Simulation summary

Calculations on V<sub>3</sub>Li in Cmmm, orthorhombic with PBEsol yield a λ<sub>ep</sub> of 1.037 and an electron MFP at 300 K of 2.133 nm.
Calculations on Sc<sub>2</sub>AgSn in Fm-3m, cubic with r2SCAN yield a bulk elastic modulus of 84 GPa.